Formula, System, Method, Remark, Equilibrium trap charge state with E_F at E_v of a-InGaZnO₄ [e], Stable charge state with the Fermi level at the conduction band minimum of a-InGaZnO₄ [e]
"O vacancy with 2 of its neighboring O swapped for 2 N, near the a-SiO₂/a-InGaZnO₄ interface", 0.3 Å into the amorphous SiO2 from interface 1, TASK, one site in one model; shallow levels aren't counted; involves a charge at which two N have bonded as N2 or its anion; the defect moves or rebonds away from this site; includes a wider rearrangement of the stack, 6, 0.00